Calculated properties

compound, symmetry, system, method, mean atomic volume [A^3/atom]
Al7MgSr2, "P-4m2, No. 115", -, r2SCAN, 22.8
B4HfZr, "P6/mmm, No. 191", biaxially strained by -2% in the (10-10) plane, LDA, 9.4